## amorphous InGaZnO4 of low density (5.53 g/cm³), In atom (neighbours O at 2.09, 2.10, 2.10, 2.12 and 2.15 Å; nearest metal Zn at 3.19 Å; 2.67 Å from the defect) at interstitial H (charge +1; as a hydroxyl; nearest metals Ga at 2.5 Å, In at 2.7 Å, In at 2.7 Å, In at 2.8 Å and Zn at 3.1 Å)
DFT-r2SCAN results
remark: such values missed their lab check, which had only other elements; a learned potential made the glass
¹¹⁵In NQCC (C_Q): 275 MHz
asymmetry parameter of the nuclear quadrupole interaction: 0.21